## a free-standing (101) film of 8 cation layers cut from polar orthorhombic (Pca21) Hf0.5Zr0.5O2, polar axis c, Hf and Zr in alternate planes, 1×2 cell, with 1 × (OH⁻ added on the positive face and H⁺ added on the negative face) per 74 Å² cell
one-shot HSE06 on r2SCAN+rVV10 orbitals and geometries results
remark: not checked against measurements; sensitive to the arrangement of H; the k-mesh can miss a band edge
IE (positive polar face): 6.24 eV
ionization energy of the negative polar surface: 6.93 eV
E$_{ea}$ (positively polarised face): 1.81 eV
E$_{vac}$ − E$_{CBM}$ at the negative polar face: 2.50 eV
calculated band gap E$_g$ (counting any surface states): 4.43 eV

## freestanding (110)-oriented monoclinic HfO$_2$ (P21/c) thin film with a thickness of 8 cation layers, with 1 × (O replaced by NH) on each face per 38 Å² cell
one-shot HSE06 on r2SCAN+rVV10 orbitals and geometries results
remark: this method missed its lab check; sensitive to the arrangement of H; the k-mesh can miss a band edge
ionisation energy from the bulk band edge (mean of both faces): 6.64 eV

## free-standing (011) slab of polar orthorhombic (Pca21) ZrO$_2$ with 8 cation layers, polar axis c, with 2 H2O taken up on each face per 38 Å² cell
r2SCAN+rVV10 results
remark: the same calculation in HSE06 missed its lab check; it may have no barrier to the lower form; sensitive to the arrangement of H; only metastable; the k-mesh can miss a band edge
E$_{vac}$ − E$_{VBM}$(bulk) at the positive polar surface: 4.87 eV
ionization energy from the bulk VBM at the negative polar surface: 6.92 eV